Calculated properties

With rev-vdW-DF2, we obtain for adsorbed TiBr4 on Al-terminated Al3Ti(110) carrying 17.9 pre-adsorbed Ti per nm² (simulation cell of 1.4 nm² in the surface plane) (remark: the surface itself rearranges; the program warned about an electronic state; the layer rearranges into a lower form than its reference; a pose with a barely broken bond is lower; an adsorbed state may be short-lived; it may split as it lands) a Δφ on adsorption of 0.12 eV and a wavenumber of the stiffest harmonic adsorbate mode of 196 cm^-1.
Calculations on Al(N(CH3)2)3 adsorbed on Al-terminated θ-CuAl2(001) precovered with 3.8 N(CH3)2 per nm² (simulation cell of 1.83 nm² in the surface plane) with rev-vdW-DF2 (remark: the surface itself rearranges; the layer rearranges into a higher form than its reference, and a lower one may exist) yield a Δφ on adsorption of 0.25 eV and a wavenumber of the stiffest harmonic adsorbate mode of 3058 cm^-1.